DFT results

According to r²SCAN-D4//ωB97X-D3(BJ), the gas-phase ion-pair formation e⁻ + GeCl4(PMe3) → GeCl4⁻ + PMe3⁺ + e⁻ (remark: not checked against measurements) has a thermochemical threshold E_th(0 K) of 5.93 eV.
According to PBE0-D3(BJ)//ωB97X-D3(BJ), the gas-phase dissociative electron attachment e⁻ + SnMe3(OH) → SnMe2(OH) + CH3⁻ (remark: not checked against measurements) has a thermochemical threshold E_th(0 K) of 2.90 eV.
At the ωB97M-V//ωB97X-D3(BJ) level, gas-phase dissociative attachment (e + ScCl3(OH2) → H2O + ScCl3⁻) (remark: not checked against measurements) shows a thermochemical threshold E_th(0 K) of -0.69 eV.
At the ωB97M-V//ωB97X-D3(BJ) level, the gas-phase ion-pair formation e⁻ + AlCl2(OtBu) → AlCl(OtBu)⁺ (rearranged) + Cl⁻ + e⁻ (remark: not checked against measurements) shows a thermochemical threshold E_th(0 K) of 8.38 eV.
At the PBE0-D3(BJ)//ωB97X-D3(BJ) level, gas-phase dissociative attachment (e + InH(NH2) → NH2 + InH⁻) (remark: not checked against measurements) shows a thermochemical threshold E_th(0 K) of 1.27 eV.
According to PBE0-D3(BJ)//ωB97X-D3(BJ), the gas-phase ion-pair formation e⁻ + MnCl2 → MnCl⁺ + Cl⁻ + e⁻ (remark: not checked against measurements) has a thermochemical threshold E_th(0 K) of 8.82 eV.
At the r²SCAN-D4//ωB97X-D3(BJ) level, the gas-phase DI channel e⁻ + CoF(CO)3 → 2e⁻ + Co(CO)3⁺ + F (remark: not checked against measurements; a ground state's spin is unsure) shows a thermochemical threshold E_th(0 K) of 11.94 eV.
At the PBE0-D3(BJ)//ωB97X-D3(BJ) level, the H⁻ + Fe channel in DEA to gaseous FeH (remark: not checked against measurements) shows a thermochemical threshold E_th(0 K) of 1.43 eV.
According to CCSD(T)//ωB97X-D3(BJ), the gas-phase dissociative electron attachment e⁻ + MeNHNH2 → CH3NHNH + H⁻ (parent molecule: methylhydrazine) (remark: not checked against measurements) has a thermochemical threshold E_th(0 K) of 2.71 eV.
According to B2GP-PLYP-D3(BJ)//ωB97X-D3(BJ), the gas-phase EI fragmentation pathway Ru(CO)4(PH3) + e⁻ → [Ru(CO)4]⁺ + PH3 + 2e⁻ (remark: not checked against measurements) has a thermochemical threshold E_th(0 K) of 9.19 eV.
According to ωB97M-V//ωB97X-D3(BJ), the gas-phase dissociative electron attachment e⁻ + Mo(NtBu)Cl → MoCl + NtBu⁻ (remark: not checked against measurements) has a thermochemical threshold E_th(0 K) of 4.21 eV.
According to B2GP-PLYP-D3(BJ)//ωB97X-D3(BJ), the gas-phase ion-pair dissociation e⁻ + SiH2ClI → SiH2Cl⁺ + I⁻ + e⁻ (remark: not checked against measurements) has a thermochemical threshold E_th(0 K) of 8.04 eV.
At the CCSD(T)//ωB97X-D3(BJ) level, the gas-phase dissociative electron attachment e⁻ + SiF3(NHMe) → SiF2(NHMe)⁻ + F (remark: not checked against measurements) shows a thermochemical threshold E_th(0 K) of 5.35 eV.
At the ωB97M-V//ωB97X-D3(BJ) level, gas-phase dissociative attachment (e + P(CF3)3 → CF3 + P(CF3)2⁻) (remark: not checked against measurements) shows a thermochemical threshold E_th(0 K) of 0.21 eV.
At the B2GP-PLYP-D3(BJ)//ωB97X-D3(BJ) level, the electron-induced fragmentation of a free HfCl3(NC4H8) molecule into HfCl3 + NC4H8⁺ + 2e⁻ with the ion in a rearranged structure (ligand: pyrrolidino) (remark: not checked against measurements) shows a thermochemical threshold E_th(0 K) of 9.52 eV.
At the r²SCAN-D4//ωB97X-D3(BJ) level, the gas-phase DI channel e⁻ + ReO3H → 2e⁻ + ReO3⁺ + H (remark: not checked against measurements) shows a thermochemical threshold E_th(0 K) of 13.92 eV.
At the ωB97M-V//ωB97X-D3(BJ) level, the gas-phase dissociative electron attachment e⁻ + SiMe3I → SiMe2I + CH3⁻ (remark: not checked against measurements) shows a thermochemical threshold E_th(0 K) of 3.90 eV.
At the r²SCAN-D4//ωB97X-D3(BJ) level, the gas-phase dissociative ionization e⁻ + FeCp(SiH3)(CO)2 → FeCp(SiH3)(CO) + CO⁺ + 2 e⁻ (remark: not checked against measurements; the double hybrid and the other functionals disagree) shows a thermochemical threshold E_th(0 K) of 16.21 eV.
At the PBE0-D3(BJ)//ωB97X-D3(BJ) level, the gas-phase dissociative ionization e⁻ + BBr3(py) → BBr2(py)⁺ + Br + 2 e⁻ (py: pyridine) (remark: not checked against measurements) shows a thermochemical threshold E_th(0 K) of 9.06 eV.
At the CCSD(T)//ωB97X-D3(BJ) level, non-resonant production of the C⁺/Cl⁻ ion pair by electron impact on gaseous CCl (remark: not checked against measurements) shows a thermochemical threshold E_th(0 K) of 11.75 eV.
At the PBE0-D3(BJ)//ωB97X-D3(BJ) level, the gas-phase ion-pair process e⁻ + La(SH)2 → La(SH)⁺ + SH⁻ + e⁻ (remark: not checked against measurements) shows a thermochemical threshold E_th(0 K) of 7.23 eV.
At the ωB97M-V//ωB97X-D3(BJ) level, the gas-phase dissociative electron attachment e⁻ + BClBr → BCl + Br⁻ (remark: not checked against measurements) shows a thermochemical threshold E_th(0 K) of -0.71 eV.
At the CCSD(T)//ωB97X-D3(BJ) level, the gas-phase dissociative electron attachment e⁻ + SiMeI2 → SiI2 + CH3⁻ (remark: not checked against measurements) shows a thermochemical threshold E_th(0 K) of 2.03 eV.
At the CCSD(T)//ωB97X-D3(BJ) level, the gas-phase dissociative ionization e⁻ + SiHFClBr → SiHFCl + Br⁺ + 2 e⁻ (remark: not checked against measurements) shows a thermochemical threshold E_th(0 K) of 15.77 eV.
According to PBE0-D3(BJ)//ωB97X-D3(BJ), the gas-phase dissociative ionization e⁻ + SnMe2 → SnMe⁺ + CH3 + 2 e⁻ (remark: not checked against measurements) has a thermochemical threshold E_th(0 K) of 9.08 eV.
According to r²SCAN-D4//ωB97X-D3(BJ), the gas-phase dissociative electron attachment e⁻ + allyl → C2H3⁻ + CH2 (parent molecule: allyl radical) (remark: not checked against measurements) has a thermochemical threshold E_th(0 K) of 4.69 eV.
According to ωB97M-V//ωB97X-D3(BJ), the gas-phase ion-pair process e⁻ + As(OH)3 → As(OH)2⁺ + OH⁻ + e⁻ (remark: not checked against measurements) has a thermochemical threshold E_th(0 K) of 9.64 eV.
According to PBE0-D3(BJ)//ωB97X-D3(BJ), IrOF⁻ formation by electron attachment to gas-phase IrO2F with loss of a neutral oxygen atom (remark: not checked against measurements) has a thermochemical threshold E_th(0 K) of 1.79 eV.
At the B2GP-PLYP-D3(BJ)//ωB97X-D3(BJ) level, the gas-phase dissociative electron attachment e⁻ + CNMe → CH2NC + H⁻ (parent molecule: methyl isocyanide) (remark: not checked against measurements) shows a thermochemical threshold E_th(0 K) of 3.47 eV.
According to ωB97M-V//ωB97X-D3(BJ), the reaction SnF2Cl2(g) + e⁻ → SnF2Cl(g) + Cl⁻(g) (remark: not checked against measurements) has a thermochemical threshold E_th(0 K) of -0.02 eV.
According to CCSD(T)//ωB97X-D3(BJ), SnO⁻ formation by electron attachment to gas-phase SnOF with loss of a neutral fluorine atom (remark: not checked against measurements) has a thermochemical threshold E_th(0 K) of 2.21 eV.
At the ωB97M-V//ωB97X-D3(BJ) level, the gas-phase DI channel e⁻ + MgH(NH2) → 2e⁻ + Mg(NH2)⁺ + H (remark: not checked against measurements) shows a thermochemical threshold E_th(0 K) of 10.09 eV.